| crystal | case | theory | remark | result |
|---|---|---|---|---|
| clean (110) facet of Mo | reaction MoO2Cl2 → MoO2Cl2* (between the inhibitors) at a full inhibitor layer of hexanethiol (bound by HexSH → C6H13S* + ½ H2; 5.9 per nm²), 1.54 nm² supercell, gas pressure 10 Pa | transition-state theory on r2SCAN+rVV10 | not checked against measurements; from a constrained structure, not a true saddle; the inhibitors move aside, over an unknown barrier; the top may be a constrained point on the way into the layer; with estimated vibrations | E_a(from adsorbed state, 400 °C) in the Arrhenius rate law 1.88 eV; log10 of the pre-exponential factor for the reaction from the adsorbed state in s⁻¹ at 400 °C 12.2; log10 of the surface reaction rate constant relative to the adsorbed state, k in s⁻¹, T = 400 °C -1.9; log10 of the fraction of impinging molecules that react at 400 °C -14.3 |
| clean (0001) facet of Co | reaction Ru(EtCp)2 → C14H17Ru* + H* (by C-H scission; Ru(EtCp)2 = bis(ethylcyclopentadienyl)ruthenium) at a full inhibitor layer of butylphosphonic acid (bound by BuPO3H2 → PC4H10O3* + ½ H2; 5.4 per nm²), less one molecule per cell,, lateral cell area: 1.47 nm² | rev-vdW-DF2//r2SCAN+rVV10 | not checked against measurements | ΔE_TS (vs. separated reactants) 1.77 eV; activation barrier from the adsorbed state 2.45 eV; transition-state energy difference between the inhibited and uninhibited surfaces (inhibited − uninhibited, each at its best site) 2.15 eV; E(adsorbed products) − E(separated reactants) 1.46 eV |
| amorphous MoO3 slab with a surface OH density of 4.1 per nm², modeling the native oxide on molybdenum | reaction O-H* + Ru(EtCp)2 → O-Ru(EtCp)* + EtCpH (Ru(EtCp)2 = bis(ethylcyclopentadienyl)ruthenium) at a full inhibitor layer of bis(dimethylamino)dimethylsilane (bound by SiMe2(NMe2)2 + H* → SiC4H12N* + C2H7N; 2.0 per nm²), less one molecule per cell,, lateral cell area: 1.46 nm² | HSE06-D3(BJ)//r2SCAN+rVV10 | not checked against measurements; one patch of a glass that a learned potential made | E(adsorbed products) − E(separated reactants) -0.06 eV; reaction energy between isolated reactants and isolated products 1.27 eV |
| bare TiN(100) | reaction Mo(CO)6 → Mo(CO)5* + CO* at a full inhibitor layer of hexanethiol (bound by HexSH → C6H13S* + ½ H2; 5.6 per nm²), less one molecule per cell,, 1.78 nm² cell, gas at 10 Pa | transition-state theory on rev-vdW-DF2//r2SCAN+rVV10 | not checked against measurements; from a constrained structure, not a true saddle; the final products' energy is unknown; with estimated vibrations | log10 of net reaction events per site per second at 150 °C, disregarding competing reactions -78.0; log10 of net reaction events per site per second at 250 °C, disregarding competing reactions -63.5; log10 of net reaction events per site per second at 350 °C, disregarding competing reactions -53.6 |
| clean (111) facet of Cu | reaction [C2H3O2]* + HfCp(OMe)3 → OMe* + [C2H3O2]Hf(C5H5)(OMe)2* (HfCp(OMe)3 = (cyclopentadienyl)trimethoxohafnium) at a full inhibitor layer of acetic acid (bound by AcOH → C2H3O2* + ½ H2; 6.7 per nm²), less one molecule per cell,, 1.48 nm² supercell, gas pressure 10 Pa | transition-state theory on optB88-vdW//r2SCAN+rVV10 | not checked against measurements; the product can fall back, so it assumes a further step that takes 1 s; with estimated vibrations | log10 of net reaction events per site per second at 150 °C, disregarding competing reactions -8.6; log10 of net reaction events per site per second at 250 °C, disregarding competing reactions -9.6; log10 of net reaction events per site per second at 350 °C, disregarding competing reactions -10.7 |
| amorphous Si3N4 with 4.3 NH2 and 4.3 NH per nm² | reaction N-H* + Ru(EtCp)(dmpd) → N-Ru(dmpd)* + EtCpH (Ru(EtCp)(dmpd) = (2,4-dimethylpentadienyl)(ethylcyclopentadienyl)ruthenium) at a full inhibitor layer of acetic acid (bound by AcOH + NH2* → C2H3O2* + NH3; 4.3 per nm²), less one molecule per cell,, 1.16 nm² cell, gas at 10 Pa | transition-state theory on HSE06-D3(BJ)//r2SCAN+rVV10 | not checked against measurements; a spectator ligand has slipped on or left its metal; its edge-sharing tetrahedra may be unusually reactive; one patch of a glass that a learned potential made; the slab has a lower form; with estimated vibrations | log10 of the back-reaction rate constant in s⁻¹ at 250 °C 11.0 |
| bare Ta(110) | tricarbonyl(trimethylenemethane)ruthenium adsorbed, 1.23 nm² cell | r2SCAN+rVV10 | the adsorbed molecule has a nearly broken bond | change in the cell's dipole moment on adsorption (positive if its positive end points outward) 0.29 e Å; Φ(with adsorbate) − Φ(without adsorbate) -0.45 eV; zero-point energy (ZPE) contribution to the adsorption energy -0.22 eV; ΔS_ads^harm at 250 °C, 1 bar -237 J/(mol K) |
| bare cubic TaN(100), distorted | reaction MoCl5 → MoCl4* + Cl* at a full inhibitor layer of bis(dimethylamino)dimethylsilane (bound by SiMe2(NMe2)2 → SiC4H12N* + C2H6N*; 1.3 per nm²), 1.54 nm² cell | optB88-vdW//r2SCAN+rVV10 | not checked against measurements; its electronic state is in doubt; the ideal slab's distortion is peculiar to this cell | ΔE_TS (vs. separated reactants) -4.25 eV; activation barrier from the adsorbed state 1.19 eV; transition-state energy difference between the inhibited and uninhibited surfaces (inhibited − uninhibited, each at its best site) 2.49 eV; E(adsorbed products) − E(separated reactants) -4.97 eV |
| native-oxide model for ruthenium consisting of a disordered RuO2 layer on Ru(0001) with 3.8 OH per square nanometre | H2O adsorbed on a full inhibitor layer of acetic acid (bound by AcOH + OH* → C2H3O2* + H2O; 3.8 per nm²), lateral cell area: 1.57 nm² | r2SCAN+rVV10 | this method missed its lab check on layers' densities and losses; one patch of a glass that a learned potential made | energy change on adsorption of the intact molecule (negative if bound) -1.34 eV |
| amorphous HfO2 with 6.7 OH per nm² | reaction [CH3S]* + HfCl4 → Cl* + [CH3S]HfCl3 at a full inhibitor layer of methanethiol (bound by MeSH + OH* → CH3S* + H2O; 3.3 per nm²), less one molecule per cell,, 1.19 nm² cell, gas at 10 Pa | transition-state theory on r2SCAN+rVV10 | not checked against measurements; from a constrained structure, not a true saddle; in the adsorbed product the ligand only bridges to the surface; one patch of a glass that a learned potential made; the true top may be higher; with estimated vibrations | log10 of the back-reaction rate constant in s⁻¹ at 250 °C 6.7 |
| amorphous SiO2 surface bearing 4.1 OH groups per nm² | reaction O-H* + Co(iPr-amd)2 → O-Co(iPr-amd)* + HiPr-amd (Co(iPr-amd)2 = bis(N,N'-diisopropylacetamidinato)cobalt) at a full inhibitor layer of (dimethylamino)trimethylsilane (bound by SiMe3(NMe2) + H* → SiC3H9* + C2H7N; 2.8 per nm²), less one molecule per cell,, 1.45 nm² supercell, gas pressure 10 Pa | transition-state theory on HSE06-D3(BJ)//r2SCAN+rVV10 | not checked against measurements; one patch of a glass that a learned potential made; the slab has a lower form; with estimated vibrations | E_a(from adsorbed state, 250 °C) in the Arrhenius rate law 0.45 eV; log10 of the surface reaction rate constant relative to the adsorbed state, k in s⁻¹, T = 250 °C 6.6; log10 of the back-reaction rate constant in s⁻¹ at 250 °C 5.6; Arrhenius activation energy for desorption of the gaseous product at 250 °C 1.10 eV; log10 of the desorption rate constant of the gaseous product in s⁻¹ at 250 °C 8.6; log10 of the fraction of impinging molecules that react at 250 °C -6.3 |
| clean (0001) facet of Ru | reaction C3H4F3S* → C3H4F3* + S* at a full inhibitor layer of CF3C2H4SH (bound by CF3C2H4SH → C3H4SF3* + ½ H2; 5.7 per nm²), lateral cell area: 1.57 nm² | transition-state theory on rev-vdW-DF2//r2SCAN+rVV10 | r2SCAN+rVV10 missed its lab check on layers' densities and losses; the loss may only thin the layer; the product can fall back, so it assumes a further step that takes 1 s; the products may lie far above their lowest places; with estimated vibrations | log10 of net reaction events per site per second at 150 °C, disregarding competing reactions -3.6; log10 of net reaction events per site per second at 250 °C, disregarding competing reactions -3.0; log10 of net reaction events per site per second at 350 °C, disregarding competing reactions -2.5; log10 of net reaction events per site per second at 450 °C, disregarding competing reactions -2.2 |
| wurtzite CoO(0001) with 5.7 bridging OH per nm² (a model of cobalt's native oxide), carrying the product of Mo(CO)6 → Mo(CO)5* + CO | reaction Mo(CO)5* + H2 → Mo(CO)4(H2)* + CO, 1.40 nm² cell, gas at 10 Pa | transition-state theory on rev-vdW-DF2//r2SCAN+rVV10 | not checked against measurements; a lower path may exist; the ligand could probably leave far faster unaided; this method nearly closes the oxide's gap | E_a(from adsorbed state, 250 °C) in the Arrhenius rate law 0.49 eV; log10 of the surface reaction rate constant relative to the adsorbed state, k in s⁻¹, T = 250 °C 8.0; log10 of the back-reaction rate constant in s⁻¹ at 250 °C 12.5; log10 of the fraction of impinging molecules that react at 250 °C -9.6 |
| hydroxylated monoclinic ZrO2(-111), with 4.5 bridging OH per nm², carrying the product of O-H* + Ru(dmpd)2 → O-Ru(dmpd)* + Hdmpd | reaction Ru(dmpd)* + H2 → RuH(dmpd)* + H* (with that H on an atom that held the fragment), lateral cell area: 1.33 nm² | optB88-vdW//r2SCAN+rVV10 | not checked against measurements; includes a rearrangement of the surface; the precursor's own reaction is doubtful | activation barrier from the adsorbed state 0.76 eV |
| a-Si2N2O (NH2: 1.7 nm⁻², OH: 3.4 nm⁻², NH: 3.4 nm⁻²) | reaction N-H* + Ru(dmbd)(CO)3 → N-Ru(CO)3(dmbd·H)* (Ru(dmbd)(CO)3 = tricarbonyl(2,3-dimethylbutadiene)ruthenium), lateral cell area: 1.18 nm² | r2SCAN+rVV10 | not checked against measurements; its edge-sharing tetrahedra may be unusually reactive; one patch of a glass that a learned potential made; the slab has a lower form | E(adsorbed products) − E(separated reactants) 0.65 eV |
| amorphous WO3 with 4.1 OH/nm² (model of the native oxide on W) | reaction Mo(MeCp)(CO)2(NO) → Mo(MeCp)(CO)(NO)* + CO (Mo(MeCp)(CO)2(NO) = dicarbonyl(methylcyclopentadienyl)(nitrosyl)molybdenum), lateral cell area: 1.46 nm² | optB88-vdW//r2SCAN+rVV10 | r2SCAN+rVV10 missed its lab check on barriers; a lower path may exist; one patch of a glass that a learned potential made | activation barrier from the adsorbed state 1.31 eV; ΔE_TS (vs. separated reactants) 0.32 eV |
| amorphous InGaZnO4 surface bearing 6.9 OH groups per nm² | reaction Ru(dmbd)(CO)3 → RuC9H10O3* (in which its C bonds to the surface's O; Ru(dmbd)(CO)3 = tricarbonyl(2,3-dimethylbutadiene)ruthenium), 1.16 nm² supercell, gas pressure 10 Pa | transition-state theory on optB88-vdW//r2SCAN+rVV10 | r2SCAN+rVV10 missed its lab check on sticking probabilities; one patch of a glass that a learned potential made; the product can fall back, so it assumes a further step that takes 1 s; the slab has a lower form; with estimated vibrations | log10 of net reaction events per site per second at 150 °C, disregarding competing reactions -8.0; log10 of net reaction events per site per second at 250 °C, disregarding competing reactions -9.5; log10 of net reaction events per site per second at 350 °C, disregarding competing reactions -10.4; log10 of net reaction events per site per second at 450 °C, disregarding competing reactions -11.1 |
| amorphous Al2O3 surface bearing 7.2 OH groups per nm² | reaction O-H* + Ru(acac)3 → O-Ru(acac)2* + Hacac (Ru(acac)3 = tris(acetylacetonato)ruthenium), lateral cell area: 2.22 nm² | r2SCAN+rVV10 | not checked against measurements; one patch of a glass that a learned potential made; other bonds change too; the product isn't quite the equation's; the slab has a lower form | reaction energy between isolated reactants and isolated products 0.67 eV |
| clean (110) facet of W | reaction [C6H5N]H* + AlMe2(OiPr) → [C6H5N]AlMe(OiPr)* + CH4 (AlMe2(OiPr) = isopropoxodimethylaluminium) at a full inhibitor layer of aniline (bound by aniline → C6H6N* + ½ H2; 2.7 per nm²), lateral cell area: 1.48 nm² | r2SCAN+rVV10 | - | d(H–C) of the reacting pair at the TS 1.46 Å; d(Al–N) of the reacting pair at the TS 1.90 Å; d(N–H) of the reacting pair at the TS 1.36 Å; d(Al–C) of the reacting pair at the TS 2.17 Å |
| NiAl (110), bare | reaction Hf(OtBu)4 → Hf(OtBu)3* + OtBu* (Hf(OtBu)4 = tetrakis(tert-butoxo)hafnium), 0.92 nm² supercell, gas pressure 10 Pa | transition-state theory on rev-vdW-DF2//r2SCAN+rVV10 | this method missed its lab check on sticking probabilities; crowded by its periodic images; the saddle may be that of another motion; with estimated vibrations | log10 of the surface reaction rate constant relative to the adsorbed state, k in s⁻¹, T = 250 °C 1.2 |
| bare NiSi(010), in the setting Pnma, whose b is the shortest axis | tetrakis(dimethylamido)hafnium adsorbed on a full inhibitor layer of aniline (bound by aniline → C6H6N* + H*; 2.7 per nm²), less one molecule per cell,, 1.13 nm² cell | rev-vdW-DF2//r2SCAN+rVV10 | not checked against measurements; the slab has a lower form | energy change on adsorption of the intact molecule (negative if bound) -1.00 eV |
| Si(100)-(2×1), with one H on each dimer atom, carrying the product of Mo(MeCp)(CO)2(NO) → Mo(MeCp)(CO)(NO)* + CO | reaction MoH(MeCp)(CO)(NO)* + H2 → MoH2(CO)(NO)* + MeCpH, 1.18 nm² supercell, gas pressure 10 Pa | transition-state theory on optB88-vdW//r2SCAN+rVV10 | not checked against measurements; other bonds change too | Arrhenius activation energy for desorption of the gaseous product at 250 °C 1.75 eV; log10 of the desorption rate constant of the gaseous product in s⁻¹ at 250 °C 1.2 |
| clean (111) facet of Pt | reaction Ru(cymene)(chd) → C16H21Ru* + H* (by C-H scission; Ru(cymene)(chd) = (1,3-cyclohexadiene)(p-cymene)ruthenium), 1.07 nm² supercell, gas pressure 10 Pa | transition-state theory on optB88-vdW//r2SCAN+rVV10 | r2SCAN+rVV10 missed its lab check on sticking probabilities; a higher saddle may lie on the way; crowded by its periodic images; its electronic state is in doubt | log10 of the back-reaction rate constant in s⁻¹ at 250 °C 7.7; log10 of the fraction of impinging molecules that react at 250 °C 0.0 |
| uncovered WC(0001) terminated by W | reaction Hf(NMe2)4 → Hf(NMe2)3* + NMe2* (Hf(NMe2)4 = tetrakis(dimethylamido)hafnium) at a full inhibitor layer of aniline (bound by aniline → C6H6N* + ½ H2; 3.4 per nm²), lateral cell area: 0.88 nm² | optB88-vdW//r2SCAN+rVV10 | not checked against measurements; from a constrained structure, not a true saddle; the layer has a lower form | ΔE_TS (vs. separated reactants) 5.65 eV; transition-state energy difference between the inhibited and uninhibited surfaces (inhibited − uninhibited, each at its best site) 8.25 eV |